α-cristobalite SiO2(101) with 4.9 single silanols per nm², band of the Si-O stretch of OH bonded to Si (mixed with the motion of the slab's own bonds; the higher in wavenumber of 2 such; one mode per cell) at the reacting site before the step O-HfCl3* + H2O2 → O-HfCl2(OOH)* + HCl (earlier: HfCl4 binds at O-H and loses Cl as HCl), 1.6 nm² cell by HSE06-D3(BJ) (remark: not checked against measurements) -> infrared band strength per cell for out-of-plane polarisation 8.7 km/mol